Computed values

PBE0-D3(BJ)//ωB97X-D3(BJ) gives the gas-phase dissociative ionization e⁻ + V(O)Me3 → VMe3 + O⁺ + 2 e⁻ (remark: not checked against measurements) a thermochemical threshold energy at 0 K of 20.15 eV.
rev-vdW-DF2 gives Ru(cymene)(chd) adsorbed on Ru(0001) precovered with 5.0 H per nm² (1.59 nm² cell, chd: 1,3-cyclohexadiene, cymene: p-cymene) (remark: the search may have missed a lower arrangement of the layer) a shortest bond from adsorbate C to surface Ru of 2.27 Å, a shortest bond from adsorbate H to surface Ru of 1.93 Å, a longest Ru-C bond length within the adsorbate of 2.33 Å, a longest C-C bond length within the adsorbate of 1.54 Å and a C-H bond length within the adsorbate of 1.15 Å.
rev-vdW-DF2 with HSE06 band edges gives interstitial Cr in ScAl7N8 (Cm) (an ordered alloy, with the pure elements as reservoirs) (remark: a lower state may be missing; an unsure finite-size correction; not checked against measurements) a formation energy with Fermi level in mid gap of 5.02 eV and a most stable charge with Fermi level in mid gap of 2 e.
r2SCAN+rVV10 predicts that wurtzite AlN co-doped with Ga (4.17% of cation sites) and La (4.17% of cation sites) (zero pressure, one Al<sub>44</sub>Ga<sub>2</sub>La<sub>2</sub>N<sub>48</sub> SQS) has an effective coordination number of N of 3.9 and a mean bond length of N of 1.901 Å.
DFT-PBEsol gives the band of the bend of GeH bonded to three Si (4 modes per cell) at the reacting site before the step H* + H* → H2(g) (at neighbouring atoms of two dimers in one row (Ge-H and Ge-H)) on otherwise adsorbate-free Si(001)(2×1) (A<sub>cell</sub> = 2.4 nm²) (remark: not checked against measurements) an infrared intensity (per cell, field normal to the surface) of 0.0 km/mol.
optB88-vdW//rev-vdW-DF2 gives the reaction CH2C* + O* → CHC* + OH* on Ni(111) (remark: the same calculation in rev-vdW-DF2 missed its lab check) an activation barrier from the separately adsorbed reactants of 1.45 eV.
rev-vdW-DF2//r2SCAN+rVV10 gives the reaction SiH4(g) → SiH3* + H* (dissociative adsorption) at the two atoms of one dimer (bare Si and bare Si) on clean Si(001)-2×1 with one Ge atom at the nearest top-layer site of the same type, not bonded to the site (lateral cell area of 2.36 nm²) (remark: not checked against measurements) an adsorption energy before reaction (negative if bound) of -0.38 eV and a reaction energy (from the separated reactants to the product) of -2.02 eV.
binary-encounter-Bethe (BEB) theory on Hartree-Fock orbitals with an ωB97M-V threshold gives gaseous Si(NSi2H6) (name: (disilylamido)silicon) (remark: not checked against measurements) a total electron-impact ionization cross section at 8 eV of 0.441 Å², a total electron-impact ionization cross section at 10 eV of 0.987 Å², a total electron-impact ionization cross section at 12 eV of 1.61 Å², a total electron-impact ionization cross section at 15 eV of 3.25 Å², a total electron-impact ionization cross section at 20 eV of 6.52 Å² and a total electron-impact ionization cross section at 30 eV of 10.8 Å².
r2SCAN+rVV10 gives the reaction [C4H9N]H* + RuO4 → [C4H9N]ORuO2(OH)* at a full inhibitor layer of butylamine (bound by BuNH2 → C4H10N* + ½ H2; 6.1 per nm²) on clean copper (111) surface (slab cell with a surface area of 1.48 nm²) (remark: not checked against measurements; an unconfirmed saddle) a transition-state energy (relative to the separated reactants) of 0.46 eV.
CCSD(T)//ωB97X-D3(BJ) gives TeBr(NH<sub>2</sub>) → Te(NH<sub>2</sub>) + Br (gas phase) (remark: not checked against measurements) a bond dissociation energy at 0 K of 2.25 eV.
scalar-relativistic PBE0 gives an isolated pair of neutral P and Au atoms (lowest electronic state found, head-on collision, by centre-of-mass energy) (remark: not checked against measurements) a distance of closest approach (at 1000 eV) of 0.588 Å and a distance of closest approach (at 3000 eV) of 0.4125 Å.
HSE06-D3(BJ)//r2SCAN+rVV10 predicts that the ligand transfer O* + COF2 → O-COF* + F*, which hands F to a top Mo atom (originally bonded to 6 O) on MoO<sub>3</sub>(010) (α phase, bare surface) (A = 1.29 nm² per surface cell) (remark: not checked against measurements; the slab may be too thin) has an adsorption energy before reaction (negative if bound) of -0.20 eV, a reaction energy (from the separated reactants to the product) of 0.44 eV and a reaction energy (from the separated reactants to the product, at the best site found) of 0.37 eV.
PBE0-D3(BJ) gives the gas-phase reaction Se(iPr)2 → SeH(iPr) + propene (remark: not checked against measurements) an activation enthalpy at 298 K (one step) of 232.4 kJ/mol and an activation entropy at 298 K and 1 bar (one step) of 23 J/(mol K).
r2SCAN+rVV10 predicts that antipolar Pbca-HfO<sub>2</sub> with 6.25% of the host cations replaced by nickel and 3.12% of the oxygen sites left vacant to compensate (zero pressure, one Hf<sub>30</sub>Ni<sub>2</sub>O<sub>62</sub> SQS) (remark: not checked against measurements) has a computed band gap (counting any defect levels) of 2.43 eV.
DFT-r2SCAN predicts that silicon at the tungsten position in tungsten mononitride (WN) (Pm-3m) has a Bader charge of Si of 2.33 e, a magnetic moment of Si of 0.0 μB, a relaxation volume of -5.2 Å³ and a shortest Si-N distance of 1.94 Å.
ωB97M-V//ωB97X-D3(BJ) predicts that gaseous c-C4HF7 (name: heptafluorocyclobutane) has a change in the cation's energy on relaxing from the neutral's geometry (the cation is rearranged) of -0.91 eV.